Simulation summary

According to LAK on r2SCAN geometries, a Ga atom (bonded to 4 O; 3.16 Å from the defect) (the higher in coupling of 2 such) at an O vacancy with two H 4.2 and 7.2 Å away (charge +2; as one H on metal and a hydroxyl; the missing O was bonded to 3 Ga; the metals nearest to the vacant site are Ga at 1.9 Å, Ga at 2.2 Å, Ga at 2.3 Å, Ga at 3.0 Å and Ga at 3.0 Å) in amorphous In-Ga oxide (In:Ga = 1:5) (remark: such values missed their lab check; a learned potential made the glass) has a ⁷¹Ga quadrupolar coupling constant C_Q of 17.6 MHz.

At the level of a mean-field microkinetic model on rev-vdW-DF2 (worse than guessing on published processes), thermal ALD of W on W(110) from WCl5, then CH3CH2I, then H2 (doses: 10 Pa for 2 s then 100 Pa for 10 s then 100 Pa for 10 s, with 5 s purges) (remark: this model missed its lab check; depends on steps whose barriers are unknown; no growth of W, with solid WC favoured; that may be false, as this functional puts deposition too far uphill) shows a net growth per cycle of tungsten at a deposition temperature of 300 °C of 0.00 atoms/nm².

At the r2SCAN meta-GGA level, a Zn atom (with a share of the trapped electrons; neighbours O at 1.92, 2.06 and 2.10 Å; nearest metal Zn at 2.40 Å; 2.42 Å from the defect) at an O vacancy holding one H (charge -1; as H on metal; the missing O was bonded to 2 Ga and 2 Zn; nearest metals Ga at 1.7 Å, Zn at 2.1 Å, Ga at 2.3 Å, Zn at 2.4 Å and Zn at 2.8 Å) in amorphous Ga-Zn oxide (Ga:Zn = 1:1) (remark: not checked against measurements; a learned potential made the glass; it may ionize in a larger cell; metals trap two of the electrons; without the cell's charged background, about 0.2 eV higher per unit of positive charge; with the core hole its sign may differ) shows an initial-state Zn 1s core-level binding energy shift relative to the Zn average in the defect-free film of 0.22 eV and a defect-induced initial-state shift in the Zn 1s binding energy of the same atom of -0.19 eV.

According to rev-vdW-DF2, atomic sulfur incorporated interstitially just below the Sc-terminated (010) facet of ScSi (c < a < b setting, S coverage 1.7 nm⁻², lowest-energy site at depth ≤ 2.15 Å) (remark: run without spin, though it may be magnetic; metastable, as a structure with a displaced host atom lies over 1 eV lower) has a lowest of the three vibrational frequencies of S (host atoms fixed) of 300 cm-1, a S vib. freq. (fixed host, 2nd highest of 3 modes) of 339 cm-1 and a vibrational wavenumber of S in the frozen host (highest of its three modes) of 389 cm-1.

At the r2SCAN meta-GGA level, a H–N defect pair (Hᵢ–N(P)) in ZB indium phosphide (net charge +1 e) shows an In Bader charge averaged over 3 atoms located 2.4 Å from the center of the defect of 0.97 e, a net Bader charge of one indium atom located 3.1 Å from the centre of the defect of 0.75 e, a P Bader charge averaged over 4 atoms located 4.1 Å from the center of the defect of -0.83 e, a P Bader charge averaged over 3 atoms located 4.2 Å from the center of the defect of -0.81 e and a P Bader charge averaged over 3 atoms located 4.3 Å from the center of the defect of -0.83 e.

At the PBEsol on HSE06 geometries level, an Ag atom occupying a Hf lattice site in HZO (HfZrO₄) (space group Pc, #7) (polar orthorhombic phase, Hf and Zr in alternate (001) planes, charge +1, spin 1, about C1 symmetry, nucleus: Zr with 7 O at 2.02 to 2.26 Å, 4.37 Å from the atom with the most spin) (remark: a lower, rearranged state exists) shows a Voronoi atomic spin population ρ of -0.009 electrons.

According to HSE06 on r2SCAN geometries, an O atom (neighbours Ga at 1.86 Å (which has 5 O), Ga at 1.98 Å (4 O), In at 2.07 Å (5 O); 2.44 Å from the defect) at interstitial H (charge -1; as H on metal; nearest metals Ga at 1.6 Å, Ga at 2.0 Å, Ga at 2.9 Å, Ga at 3.0 Å and In at 3.1 Å) in non-crystalline In-Ga oxide of metal composition In:Ga = 1:2 (remark: such values missed their lab check; a learned potential made the glass; usually not the lowest form at this charge) has an oxygen-17 quadrupolar coupling C_Q of 6.19 MHz and a ηQ of 0.14.

According to r2SCAN+rVV10, a 2-atom Sb cluster on monolayer 1T-PtSe2 (lowest form found, unreacted with the surface) (remark: this method missed its lab check; the intact adatom is only metastable) has an energy released per atom when isolated adatoms aggregate into the cluster (positive if exothermic) of 1.05 eV and an energy to remove one atom from the cluster as an isolated adatom of 2.10 eV.